DFT results

* clean (111) surface of copper, surface Cu atom (bonded to 9 Cu, and to C of the adsorbate; 0.1 Å above the adsorbate-free surface's top heavy atom; Cu-Cu 2.52 to 2.56 Å, Cu-adsorbate C 1.84 Å) beside reacted Cr(CO)6 (split into C5CrO5 (on Cu) and CO (on Cu)), coverage 1.14 × 10¹⁴ cm⁻²: RPBE ΔSCF on r2SCAN+rVV10 geometries (remark: its lab check passed, but had no case like this; other products may be lower) core-level Cu 2p3/2 binding energy (from the Fermi level, calibrated to one measured line) 933.44 eV, core-level Cu 2p3/2 binding-energy shift (relative to the substrate's own line) 0.63 eV